DFT results

compound, symmetry, theory, remark, ΔE relative to the Immm configuration [meV atom⁻¹]
Br1 Cl3 Cs2 Yb1, "Cmme, No. 67", DFT-r2SCAN, -, -2.637
Mg1 Ni2 O3, "C2/m, No. 12", vdW-DF-cx, doubtful: it includes the strain energy of another functional's geometry, 4.634